Calculated properties

When Mg<sub>6</sub>In<sub>5</sub>Sn in Cmmm is calculated with r²SCAN, the permittivity at 633 nm (ε1) is -24 and the permittivity at 633 nm (ε2) is 31.

We ran r²SCAN on ScCoNiB2 in I-4m2 and found that its permittivity at 633 nm (ε1) is -8.5 and its permittivity at 633 nm (ε2) is 19.

When Sc<sub>2</sub>WNi<sub>9</sub> in P4/mmm is calculated with r²SCAN, the permittivity at 633 nm (ε1) is 8.4 and the permittivity at 633 nm (ε2) is 38.

We ran r²SCAN on Ba2Pd2Al in Fdd2 and found that its permittivity at 633 nm (ε1) is -4.7 and its permittivity at 633 nm (ε2) is 11.

When LaNiAl<sub>3</sub> in Pnma is calculated with r²SCAN, the permittivity at 633 nm (ε1) is 2.5 and the permittivity at 633 nm (ε2) is 22.

When Zr<sub>2</sub>Ru<sub>3</sub>Ga<sub>2</sub> in C2/m is calculated with r²SCAN, the permittivity at 633 nm (ε1) is 11 and the permittivity at 633 nm (ε2) is 22.

When SrAu9In2 in R-3m is calculated with r²SCAN, the permittivity at 633 nm (ε1) is -7.1 and the permittivity at 633 nm (ε2) is 11.

We ran r²SCAN on La<sub>8</sub>NiAg<sub>2</sub> in C2/m and found that its permittivity at 633 nm (ε1) is -11 and its permittivity at 633 nm (ε2) is 23.

When Ba<sub>2</sub>AuSb<sub>3</sub> in Fmmm is calculated with r²SCAN+rVV10, the permittivity at 633 nm (ε1) is 5.3 and the permittivity at 633 nm (ε2) is 17.

When BaGeSi in Pmmm is calculated with r²SCAN, the permittivity at 633 nm (ε1) is 7.4 and the permittivity at 633 nm (ε2) is 10.

When ScPtGaGe in Amm2 is calculated with r²SCAN, the permittivity at 633 nm (ε1) is 1.2 and the permittivity at 633 nm (ε2) is 24.

When La<sub>2</sub>Ga<sub>2</sub>Se in R-3m is calculated with r²SCAN+rVV10, the permittivity at 633 nm (ε1) is 5.5 and the permittivity at 633 nm (ε2) is 18.

When Ni<sub>4</sub>Pd<sub>2</sub>Pt in Cmmm is calculated with r²SCAN, the permittivity at 633 nm (ε1) is -16 and the permittivity at 633 nm (ε2) is 18.

We ran r²SCAN on TiNiRh<sub>4</sub>Zn<sub>2</sub> in P4/mmm and found that its permittivity at 633 nm (ε1) is 6.4 and its permittivity at 633 nm (ε2) is 31.

When Ni4RhPt4 in I4/mmm is calculated with r²SCAN, the permittivity at 633 nm (ε1) is -17 and the permittivity at 633 nm (ε2) is 29.

When Zr<sub>6</sub>ZnGa in P4/mmm is calculated with r²SCAN, the permittivity at 633 nm (ε1) is -4.5 and the permittivity at 633 nm (ε2) is 23.